{"compound": "ordered In₀.₇₅Ga₀.₂₅Te₀.₅Se₀.₅", "space_group": "#156", "method": "revPBE0", "calculated widest gap near the Fermi level [eV]": 1.217, "calculated gap between filled and empty levels [eV]": 1.217}
{"compound": "Au₄CaSc", "space_group": "#123", "system": "Pt_{Au} (next to 5 Au, 4 Ca and 1 Sc), 1 in every 16 substituted", "method": "PET-OMat-S (machine-learned potential)", "substitution energy [eV]": 0.10}